DFT results

Task: estimate the HSE06 result for O vacancy near the amorphous HfO2/amorphous In3GaZn2O8 interface (layer: amorphous In3GaZn2O8, distance from interface 2: 0.7 Å, bonded atoms: 1 Hf + 3 In) (remark: one site in one model; one charge is only metastable; the glass itself may hold the carrier; not converged with the cell's size; a lower structure may be missing; this method missed its lab check).
Answer: (+2/+1) charge transition level above the a-In3GaZn2O8 VBM 2.97 eV, CTL (+2/+1) depth below the a-In3GaZn2O8 CBM -0.71 eV, (+2/+1) charge transition level above the a-HfO2 VBM 2.96 eV, CTL (+2/+1) depth below the a-HfO2 CBM 2.59 eV, (+2/0) charge transition level above the a-In3GaZn2O8 VBM 2.54 eV and CTL (+2/0) depth below the a-In3GaZn2O8 CBM -0.27 eV

Task: estimate the TASK result for V_O–2H complex near the interface of a-Al2O3 on a-In3GaZn2O8 (within non-crystalline In3GaZn2O8, 2.6 Å from interface no. 1) (remark: one site in one model; a metastable level in HSE06; the glass itself may hold the carrier; the passivant doesn't stay bonded at the defect; includes a wider rearrangement of the stack; the same calculation in HSE06 missed its lab check).
Answer: (+3/+2) charge transition level above the a-In3GaZn2O8 VBM 0.93 eV